compound	symmetry	case	functional	remark	result
GaNiPdSc	F-43m, #216	-	HSE	doubtful: it includes the strain energy of another functional's geometry	formation energy -0.8 eV per atom
SnInBaH	P3m1, #156	gallium substituting for indium (Ga_In), 11.1% Ga doping	GGA-PBEsol	-	theoretical widest gap near the Fermi level 0.327 eV; theoretical gap between filled and empty levels 0.327 eV
TiCoAl	P63/mmc	-	EAM (force field)	doubtful: it relaxed to a cell whose proportions differ from the given one's by over 8%	volume 15 Å³ per atom
In6GaAlN8	Cm	neutral In vacancy (site 2 of 6), 32-atom cell	GGA-PBEsol	-	net spin moment of the cell 2.969 μB; largest spin moment on one atom 0.593 μB
Al3Ni3PtCo (110) surface	P4mm, #99	film 4.0 angstroms in thickness	r²SCAN	-	surface energy 2.0 J/m²
HfZn2O4	Pbam, #55	-	SevenNet-0 (machine-learned potential)	-	volume 12 Å³ per atom
ordered In0.75Al0.25P (11-20) surface	R-3m, #166	film 9.5 angstroms in thickness	r²SCAN	-	mean distance to the nearest neighbour 2.523 Å; distance between the film's outermost nuclei 8.547 Å; shortest distance between two atoms 2.337 Å
Pd3Eu	-	slab cut parallel to the (111) plane, approximately 7 Å thick, with La on the outermost Eu sites	HSE03	-	theoretical band gap 0.0 eV
MgZr2Ir3	P4/mmm	(101) surface, 12.4 Å film	r²SCAN	-	surface energy 2.3 J/m²
Chevrel-phase Mo6YS8	R-3, #148	neutral yttrium-on-molybdenum antisite (Y_Mo), 30-atom cell, chemical potentials of the pure elements	GGA-PBEsol	-	formation energy 0.1 eV
Ta3Sn	Pm-3n	-	optB88-vdW	-	density of states within about 0.4 eV of the Fermi level 1.005 states/eV per atom
ordered Pt2AgSe2.5S0.5	Cm, #8	-	r²SCAN	doubtful: the gap is so narrow that the bands may be inverted	hole mass (harmonic mean over directions) 0.916 m_e
SiSn	Cm	Ga substituting for Sn (next to 4 Si), 6.25% Ga	r²SCAN	-	density of states within about 0.4 eV of the Fermi level 0.112 states/eV per atom
Ga2Mg (110) surface	I4/mmm, #139	film 10.7 angstroms in thickness	PBEsol+D3(BJ)	-	work function 3.8 eV
ordered In0.5Ga0.5Sb	C222, #21	zinc substituting for indium (Zn_In) (site 2 of 2), site fraction 1/9	GGA-PBEsol	-	density of states within about 0.4 eV of the Fermi level 0.420 states/eV per atom
Ti3LaO7	P21/m, #11	-	r²SCAN	-	lattice constant a 6.483 Å; lattice constant b 3.900 Å; lattice constant c 10.36 Å
LuPtSn	P-62m	(10-10) surface, 12.8 Å film	HSE	-	work function 3.5 eV
PoSe3	Im-3m, #229	silver substituting for polonium (Ag_Po), site fraction 1/16	PET-MAD-S 1.6 (machine-learned potential)	-	substitution energy -1.7 eV
Sn2Pt7Ba3	C2/m, #12	-	HSE	-	density of states within about 0.4 eV of the Fermi level 0.313 states/eV per atom
Al3Cu2NiIr2	Cmm2, #35	platinum substituting for nickel (Pt_Ni), site fraction 1/4	HSE	doubtful: it includes the strain energy of another functional's geometry	substitution energy -0.5 eV
Pt6CrNb	P4/mmm, #123	molybdenum substituting for chromium (Mo_Cr), site fraction 1/4	HSE	doubtful: it includes the strain energy of another functional's geometry	substitution energy 1.3 eV
CaLa3Fe4O12	Pm	-	r²SCAN	-	lattice constant a 5.501 Å; lattice constant b 7.783 Å; lattice constant c 5.520 Å
BaPdCuGa	R3m	(11-20) surface, 8.7 Å film	r²SCAN	-	work function 3.0 eV
AlCr2VB4	Pmmm, #47	neutral vacancy on the aluminum sublattice (v_Al), 32-atom cell, chemical potentials of the pure elements	optPBE-vdW	doubtful: it includes the strain energy of another functional's geometry	formation energy 3.0 eV
germanium (Ge)	P-3m1, #164	substitutional chromium atom (Cr_Ge), site fraction 1/36	vdW-DF-cx	doubtful: it includes the strain energy of another functional's geometry	substitution energy 2.2 eV
PdRhFe (110) surface	P4/nmm, #129	film 7.6 angstroms in thickness	DFT-LDA	doubtful: it includes the strain energy of another functional's geometry	surface energy 2.6 J/m²
germanium oxide (GeO2)	C2/m, #12	(110)-oriented surface, film 11.3 angstroms in thickness	r²SCAN+rVV10	-	electron affinity 5.1 eV
GeSb2Se2Te2	Cm, #8	sulfur substituting for tellurium (S_Te) (next to 3 Ge and 3 Sb), site fraction 1/12	HSE	doubtful: it includes the strain energy of another functional's geometry	substitution energy 0.0 eV
W3Ag	Pm-3m	neutral W vacancy, 32-atom cell	r²SCAN	-	mean outward shift of the defect site's first shell of neighbours -0.016 Å; largest shift of a host atom 0.099 Å
Ag4Pd5Pt	P4/mmm, #123	neutral vacancy on the platinum sublattice (V_Pt), 40 atoms/cell	r²SCAN	-	mean outward shift of the defect site's first shell of neighbours -0.063 Å; largest shift of a host atom 0.105 Å
Pd2Pt3Fe4 (100) surface	C2/m, #12	film 8.0 angstroms in thickness	r²SCAN+rVV10	-	surface energy 2.4 J/m²
Ga6PAs5	Pm	Bi substituting for As (site 3 of 5), 1 in 10	GAM	doubtful: it includes the strain energy of another functional's geometry	substitution energy 1.4 eV